monoclinic La$_{6}$BiSbSe$_{6}$ in Cm, no. 8 by r²SCAN -> average of the 4 shortest interatomic distances from the Se site 2.996 angstrom